Simulation summary

Formula & Symmetry & Theory & Remark & Result \\
\hline
Sr$_2$SeI$_2$ & P$\bar{3}$m1 & optB88-vdW & - & second-order elastic constant C$_{13}$ 10.53 GPa; second-order elastic constant C$_{33}$ 25.89 GPa; second-order elastic constant C$_{44}$ 7.38 GPa; Hill-averaged Poisson ratio 0.268 \\
K$_3$Co$_2$BiO$_6$ & C2/m & DFT-HSE06 & not the ground state & highest phonon frequency at q = 0 for the cell used in the calculation 554.7 cm-1; maximum site-projected spin moment 2.718 μ_B \\